Calculated properties

the reaction CHCHCCHCO* → CHCHCCH* + CO* on Ir(100) by harmonic transition-state theory on RPBE//rev-vdW-DF2 -> log10 kf(200 °C) in s⁻¹ 9.8, log10 kf(300 °C) in s⁻¹ 10.4, log10 kf(400 °C) in s⁻¹ 10.8, log10 of the backward rate constant in site⁻¹ s⁻¹ at 300 °C and unit coverages -0.8
m-hafnium oxide, O vacancy defect adjacent to a Nb dopant on a Hf site, charge -1, spin 1, on the O site with 4 Hf at a mean 2.20 Å, about C1 symmetry, nucleus: Nb with 6 O at 2.12 to 2.26 Å, part of the defect and with the most spin by r2SCAN on HSE06 geometries (remark: transition-metal guests' couplings missed their lab check; the orbital term is left out, and may be large; in a test radical the isotropic part was over 25% off the all-electron value) -> axial part (A∥ − A_iso)/2 of the niobium-93 hyperfine tensor 21.6 MHz